Calculated properties

With MS-PBEl, we obtain for Y4SiGeTe2 (Imma, No. 74) (Imma order with 62% unlike pairs) a D(E) averaged from about 0.4 eV below to about 0.4 eV above EF of 0.266 states/eV per atom. With HSE06, we obtain for InScB2N4 (P3m1, No. 156) a theoretical minimum direct band gap of 2.395 eV and a median photon energy hν for optical transitions of 8.363 eV. Calculations on Nb2Mo5 (R-3m) with r2SCAN yield an average volume per atom of 16.3 A^3/atom. With HSE06, we obtain for Y3InS6 (Cmc21, No. 36) a theoretical energy band gap of 3.08 eV. Calculations on C12H16CdN2S8 (C2/m, No. 12) (+1.6% biaxial strain in the (010) plane) with DSH yield a theoretical energy band gap of 3.69 eV. Calculations on Eu3SnZnTe5 (R3m, No. 160) with r2SCAN yield a largest local spin magnetic moment μ_spin of 6.934 μ_B. Calculations on Ir3Pt9Al4 (Amm2, No. 38) with LDA yield a theoretical energy band gap of 0.00 eV. Calculations on AgAlSeSO8 (C2/m) (C2/m order with 100% unlike pairs) with r2SCAN yield an effective mass of electrons of 0.59 mₑ.